formula  system  theory  remark  stable charge state at the VBM of Si₀.₅Ge₀.₅ [e]  q(EF = E_CBM), Si₀.₅Ge₀.₅ [e]
Ge vacancy near the SiO₂/strained Si₀.₅Ge₀.₅(001) interface (in-plane lattice parameter of Si)  at a depth of 6.2 Å in the Si₀.₅Ge₀.₅ from interface 2, with 2 Ge + 2 Si as nearest neighbors  r²SCAN  one site in one model; shallow levels aren't counted  -1  -2